Simulation summary

interstitial O near the Si(111)/SiO₂ interface, 0.4 Å into the Si from interface 2, bonded to 2 Si at charge 0, Fermi level at the VBM of Si, against O2 molecules | r²SCAN (remark: one site in one model; not checked against measurements) | formation energy (charge 0) -3.71 eV
amorphous InGaZnO4, Zn atom (bonded to 4 O; 2.96 Å from the defect) at an O vacancy holding one H (charge -1; as H on metal; the missing O was bonded to 2 Ga and 1 Zn; nearest metals Ga at 1.4 Å, Zn at 1.9 Å, Ga at 2.3 Å, Ga at 3.0 Å and Zn at 3.4 Å) | r²SCAN (remark: such values missed their lab check; a learned potential made the glass; it may ionize in a larger cell; metals trap two of the electrons, and in HSE06 such forms are almost never as stable as charge +1) | quadrupole coupling C_Q of ⁶⁷Zn 18.4 MHz | field-gradient asymmetry η 0.85
reactant complex of the gas-phase oxidative addition Ru(cod)(CO)2 + SiH2Cl2 → Ru(SiH2Cl)(cod)Cl(CO)2, singlet; cod: 1,5-cyclooctadiene | ωB97M-V//ωB97X-D3(BJ) (remark: not checked against measurements) | enthalpy at 298 K relative to the separated reactants -40.6 kJ/mol
reaction Ni(tmeda)(CH3)Cl* → Ni(tmeda)Cl* + CH3* on Al-terminated Ni2Al3(10-11), tmeda: tetramethylethylenediamine | RPBE//rev-vdW-DF2 (remark: a bond is so stretched that an adsorbate may be little more than its pieces) | activation barrier from the adsorbed reactant 0.26 eV
B-Nb2O5 (C2/c), interstitial Au | HSE06 (remark: a lower state may be missing; spin-orbit coupling matters here, and is left out; less sure for a partly filled d or f shell; an unsure finite-size correction; the host's gap is unsure; this method missed its lab check) | transition level above valence band (+5/+3) 1.32 eV | transition level below conduction band (+5/+3) 2.76 eV
Si impurity at the bcc W Σ5 (310)[001] symmetric tilt GB, interstitial, 1.26 solute atoms per nm² | PBEsol + Landauer transport (remark: the same calculation in r2SCAN missed its lab check on pure metals' clean boundaries; may not be converged) | specific resistance added to the clean boundary's 0.010 fΩ m² | specific resistance 1.03 fΩ m² | mean electron reflection probability 49.6 % | Landauer conductance per area 0.4799 ×10¹⁵ S/m²
YAG (Y3Al5O12) (Ia-3d), Ca on Y's site | DD-RSH-CAM (remark: a lower state may be missing; a further charge may be stable; this method missed its lab check) | highest stable charge 3 e | lowest stable charge -1 e
hafnon (hafnium silicate), P_Si-Y_Hf pair, charge -2, C1 symmetry | r²SCAN | mean distance from P to 3 O neighbours (for the defect's P) 1.571 Å | net spin moment 0 μB
α-cristobalite SiO₂(101) terminated by 4.9 non-geminal single silanol groups per nm², reaction O-SbCl2* + H2O → O-SbCl(OH)* + HCl (co-reactant's ligand exchange; following O-H* + SbCl3 → O-SbCl2* + HCl; the grafted Sb is bonded to one O of the surface), 1.63 nm² cell | HSE06-D3(BJ)//r2SCAN+rVV10 (remark: r2SCAN+rVV10 missed its lab check on barriers; a barrierless path may exist; the products lie above the transition state; the saddle covers only part of the step) | activation barrier (from the adsorbed state) 0.79 eV | transition-state energy (relative to the separated reactants) 0.03 eV | overall barrier (largest rise from any state to a later one, desorption included) 1.27 eV
gas-phase ligand-exchange reaction SiBr₄ + BCl₃ → SiBr₃Cl + BBrCl₂ | r2SCAN-D4//ωB97X-D3(BJ) (remark: not checked against measurements) | reaction enthalpy at 298 K 5.3 kJ/mol
the gas-phase dissociative ionization e⁻ + YCl3(NCMe) → YCl2(NCMe)⁺ + Cl + 2 e⁻, NCMe: acetonitrile | CCSD(T)//ωB97X-D3(BJ) (remark: not checked against measurements) | thermochemical threshold energy at 0 K 10.93 eV
Sn_Ru in a-Ru₄₆W₂₈N₂₆, mean over sites | PBEsol on r2SCAN geometries (remark: not checked against measurements; a learned potential made the glass; some hops end in hardly any well; only 1 site gave a value; sites were chosen for an easy hop of the host's atom) | barrier to hop into a neighbouring Ru vacancy 0.09 eV | activation energy of the vacancy hop relative to Ru's own (barrier difference less binding) -1.84 eV
one Si atom on free-standing monolayer h-BN with a four-atom hole (one N and its three neighbours) whose 6 rim atoms each carry one H, at the transition state for passing through | HSE06-D3(BJ) on r2SCAN+rVV10 geometries | calculated gap between the filled and empty levels at Γ (in a periodic sheet of 74 atoms) 1.57 eV
4H-silicon carbide (#186), P_Si-Oᵢ pair, 4H polytype, charge -1, Cs symmetry, local vibrational mode: the 2nd highest of 5, mostly of atoms other than the defect's O and P, in a phonon gap | PBEsol at r2SCAN's lattice (remark: its lab check passed, but had no case like this) | harmonic wavenumber 672 cm-1
the aqueous reaction Si(OH)3(OP(O)(OH)2) + H2O2 → H3PO4 + Si(OH)3(OOH), undissociated molecules at 1 mol/L in pure water, no explicit solvent | DLPNO-CCSD(T)/CBS//B3LYP-D4 plus ωB97M-V/SMD solvation (remark: checked against only a few measurements) | Gibbs energy of reaction at 25 °C 17.0 kJ/mol
wurtzite ZnO(10-10) fluorinated to 11.9 F/nm², C atom (bonded to 3 H and C) of intact adsorbed acetic acid, coverage 0.75 per nm² | PBEsol ΔSCF on r2SCAN+rVV10 geometries (remark: its lab check passed, but had no case like this; the surface is metastable, as it has a lower form) | core-level C 1s binding energy (from the vacuum level of the adsorbate-free surface, calibrated to one measured line) 291.34 eV
initially bare TiN(100), then modified (added O: 11.2 per nm²), recoil ejection of O from the surface, kick along the outward normal to the O atom, which has 2 O-Ti bonds to the surface and is outermost, 0.71 nm² cell at 0 K, one trajectory after a recoil of 10.04 eV | r2SCAN molecular dynamics | rise of the O (at 5.01 fs) 0.54 Å | rise of the O (at 10.73 fs) 1.07 Å | rise of the O (at 16.65 fs) 1.50 Å | rise of the O (at 25.47 fs) 2.02 Å | rise of the O (at 36.48 fs) 2.53 Å | rise of the O (at 49.93 fs) 3.01 Å
the gas-phase dissociation Pt(CO)3(NMe3)⁺ → Pt(CO)2(NMe3)⁺ + CO | ωB97M-V//ωB97X-D3(BJ) (remark: not checked against measurements; far from the other functionals) | dissociation energy at 0 K 0.51 eV
hydroxylated (-111) surface of monoclinic HfO₂ with 2.3 terminal and 2.3 bridging OH groups per nm², surface Hf atom (bonded to 6 O, and to O of the adsorbate; 1.8 Å below the adsorbate-free surface's top heavy atom) beside the adsorbed product of the step O-SiH2(NHtBu)* + H2O → O-SiH2(OH)* + tBuNH2 (earlier: SiH2(NHtBu)2 binds at O-H and loses NHtBu as tBuNH2), coverage 0.76 per nm² | HSE06 ΔSCF on r2SCAN+rVV10 geometries (remark: its lab check passed, but had no case like this; its calibration, in a metal, may not carry over; the product may have lower forms; less sure for a transition metal in a compound) | core-level Hf 4f7/2 binding energy (from the vacuum level of the adsorbate-free surface, calibrated to one measured line) 21.48 eV
wurtzite AlN co-doped with Li (2.08% of cation sites) and Si (4.17% of cation sites), stress-free, one quasi-random Al45Si2LiN48 cell, lowest unconstrained path found for polarization reversal in 48 formula units | r2SCAN+rVV10 | volume per cation site (at the transition state) 21.05 Å³ | c/a ratio (at the transition state) 1.615 | calculated band gap (at the transition state) 3.91 eV
triniobium aluminide (Nb₃Al) (#223), suspended (100)-oriented film, 0.98 nm in thickness,, 7 atomic layers, both faces Al/Nb-terminated, 300 K, current along the less conductive in-plane <100> axis, by projection on atomic spheres | r²SCAN (remark: magnetic here, unlike the bulk, perhaps spuriously; functionals differ widely on its moments) | share of the ballistic conductance (layer 1 from the top, Al/Nb) 16.4 % | share of the ballistic conductance (layer 2 from the top, Nb) 7.5 % | share of the ballistic conductance (layer 3 from the top, Al/Nb) 21.5 % | share of the ballistic conductance (layer 4 from the top, Nb) 8.6 % | share of the ballistic conductance (layer 5 from the top, Al/Nb) 14.4 % | share of the ballistic conductance (layer 6 from the top, Nb) 9.1 %
amorphous In-Ga-Zn oxide (In:Ga:Zn = 1:4:1), O atom (bonded to 3 Ga; 1.65 Å from the defect) at an O vacancy (charge +2; the missing O was bonded to 2 Ga and 1 Zn; nearest metals Ga at 1.6 Å, Ga at 2.4 Å, Zn at 2.7 Å, Ga at 3.0 Å and Ga at 3.5 Å) | LAK on r2SCAN geometries (remark: such values missed their lab check; a learned potential made the glass; includes a lasting rearrangement of the glass) | quadrupole coupling C_Q of ¹⁷O 5.99 MHz
amorphous In-Ga oxide (In:Ga = 1:5), Ga atom (neighbours O at 1.76, 1.83 and 1.92 Å; H at 1.67 Å; nearest metal Ga at 3.07 Å; 1.67 Å from the defect) at an O vacancy holding one H (charge +1; as H on metal; the missing O was bonded to 1 In and 2 Ga; nearest metals Ga at 1.6 Å, Ga at 2.0 Å, In at 2.5 Å, Ga at 3.3 Å and Ga at 3.6 Å) | r²SCAN (remark: not checked against measurements; a learned potential made the glass; without the cell's charged background, about 0.2 eV higher per unit of positive charge; with the core hole its sign may differ) | initial-state Ga 1s binding-energy shift (relative to its element's mean in the defect-free film) 0.09 eV | initial-state Ga 1s binding-energy shift (relative to the same atom without the defect) 0.54 eV
CH₂CC adsorbed on the Hf/N-terminated HfN(100) surface | r2SCAN+rVV10//rev-vdW-DF2 (remark: the same calculation in rev-vdW-DF2 missed its lab check) | formation energy (against CH4(g) and H2(g)) 3.93 eV
aq. reaction producing SiH₃(CH₃) + SiF(OH)₂(ONH₂) from NH₂OH + SiF(OH)₂(CH₂SiH₃), undissociated molecules at 1 mol/L in pure water, no explicit solvent | LC-ωPBE-D3(BJ)/SMD//B3LYP-D4 (remark: checked against only a few measurements) | Gibbs energy of reaction at 25 °C -66.7 kJ/mol
CH₃C(O)CHCCH₂ adsorbed on Si-terminated PtSi(011) (axes b < a < c) with 15.8 Si per nm² adsorbed beforehand, 1.58 nm² cell | rev-vdW-DF2 (remark: this method missed its lab check on clean surfaces; the surface itself rearranges; the search may have missed a lower arrangement of the layer) | adsorption energy (negative if bound) -3.15 eV | change in adsorption energy from the clean surface (positive if weaker) 0.15 eV
amorphous Ga-Zn-O with Ga:Zn = 2:1, Ga atom (bonded to 4 O; 2.54 Å from the defect) at interstitial H (charge -1; as a hydroxyl; nearest metals Ga at 2.3 Å, Zn at 2.4 Å, Ga at 2.5 Å, Ga at 2.5 Å and Zn at 2.7 Å) | r²SCAN (remark: not checked against measurements; a learned potential made the glass; metals trap two of the electrons; includes a lasting rearrangement of the glass; without the cell's charged background, about 0.2 eV higher per unit of positive charge; with the core hole its sign may differ) | initial-state Ga 1s binding-energy shift (relative to its element's mean in the defect-free film) 0.20 eV | initial-state Ga 1s binding-energy shift (relative to the same atom without the defect) 0.31 eV
gaseous SnOBr2, name: dibromooxotin | ωB97M-V//ωB97X-D3(BJ) | Br 4p share of the extra electron's orbital in the relaxed anion 33 % | Sn 5s share of the extra electron's orbital in the relaxed anion 30 % | Sn 5p share of the extra electron's orbital in the relaxed anion 23 % | O 2p share of the extra electron's orbital in the relaxed anion 9 % | root-mean-square radius of the extra electron's orbital in the relaxed anion 2.2 Å
thermal (plasma-free) ALD of Ru on Ru(10-11), Ru(Me-amd)2(CO)₂ + O₃ chemistry, doses: 10 Pa for 2 s then 100 Pa for 10 s, with 5 s purges, Me-amd: N,N'-dimethylacetamidinate | a mean-field microkinetic model on r2SCAN+rVV10//rev-vdW-DF2 (worse than guessing on published processes) (remark: this model missed its lab check; the precursor already loosens a ligand as it lands; the model has no sink for the precursor's carbon, so any that stays limits growth; saturation is unsure, as dense layers rebuild the surface) | lowest temperature of the ALD window (scanned from 50 to 400 °C) 275 °C
amorphous In-Ga-O with In:Ga = 3:1, O atom (bonded to 2 In and 1 Ga; to 3 In and 1 Ga without the defect; 3.21 Å from the defect) at an O vacancy (charge +2; the missing O was bonded to 4 In; nearest metals In at 2.2 Å, In at 2.4 Å, In at 2.7 Å, In at 2.7 Å and In at 3.3 Å) | LAK on r2SCAN geometries (remark: such values missed their lab check; a learned potential made the glass; includes a lasting rearrangement of the glass) | quadrupole coupling C_Q of ¹⁷O -4.07 MHz
β-silicon nitride, V_Si-Hᵢ pair, net spin 1 μB at charge 0 and 0 μB at charge -1 | HISS (remark: from an extrapolated curve; such barriers missed their lab check, and real ones can be far lower) | classical capture barrier from the configuration-coordinate curves (hole capture at charge -1) 0.14 eV
H loss from Co(CH₂CHCH₂)(CO)₃* to give Co(CH₂CHCH)(CO)₃* and H* on the Si-terminated (111) facet of CoSi₂ already carrying 16.1 Si adatoms per nm², 1.49 nm² cell | optB88-vdW//rev-vdW-DF2 (remark: the same calculation in rev-vdW-DF2 missed its lab check on clean surfaces' barriers; the barrier may be too low, as DFT didn't follow the whole path; it binds differently on the clean surface) | energy of the transition state less that on the clean surface, both relative to the gas 0.02 eV